At the LAK level, Hf2ZrTiO2 (C2/m) (remark: doubtful: it includes the strain energy of another functional's geometry) shows an energy of mixing from HfTiO and HfZrO in the P2/m structure of 27.69 meV/atom.